{"compound": "tetragonal SnNbTi2", "space_group": "No. 123", "method": "optB88-vdW", "near-Fermi-level density of states (DOS, window half-width ≈ 0.2 eV) [states/eV per atom]": 0.758, "average band velocity magnitude at EF [10⁵ m/s]": 3.468}
{"compound": "monoclinic VNb2CN2", "space_group": "No. 8", "method": "HSE06", "near-Fermi-level density of states (DOS, window half-width ≈ 0.2 eV) [states/eV per atom]": 0.409}
{"compound": "cubic WBaF6", "space_group": "No. 225", "system": "+2% uniaxial strain along [001]", "method": "r2SCAN+rVV10", "remark": "doubtful: the average over energy may be far from the value at the Fermi level itself, and can even change the other way", "near-Fermi-level density of states (DOS, window half-width ≈ 0.2 eV) [states/eV per atom]": 1.966}
{"compound": "monoclinic Ni2BaSi2", "space_group": "No. 12", "method": "r²SCAN", "near-Fermi-level density of states (DOS, window half-width ≈ 0.2 eV) [states/eV per atom]": 0.369, "free-carrier plasma energy averaged over all directions [eV]": 3.442, "directionally averaged resistivity–mean free path product [10⁻¹⁶ Ω m²]": 21.01}
{"compound": "L1₂-ordered AgPt3", "system": "+2.4% biaxial strain in the (001) plane", "method": "PBEsol", "near-Fermi-level density of states (DOS, window half-width ≈ 0.2 eV) [states/eV per atom]": 0.910, "average band velocity magnitude at EF [10⁵ m/s]": 4.206, "average in-plane stress (σxx + σyy)/2 (tensile > 0) [GPa]": 3.937}
{"compound": "orthorhombic dititanium monoxide", "space_group": "No. 58", "system": "on the lattice of Zr2O", "method": "SCAN+rVV10", "near-Fermi-level density of states (DOS, window half-width ≈ 0.2 eV) [states/eV per atom]": 0.581}
{"compound": "rhombohedral ordered In1.5Ga0.5Te3", "space_group": "No. 146", "method": "HSE06", "near-Fermi-level density of states (DOS, window half-width ≈ 0.2 eV) [states/eV per atom]": 0.105}
{"compound": "tetragonal Pd3Au", "space_group": "No. 139", "method": "HSE06", "near-Fermi-level density of states (DOS, window half-width ≈ 0.2 eV) [states/eV per atom]": 0.954, "average band velocity magnitude at EF [10⁵ m/s]": 3.655}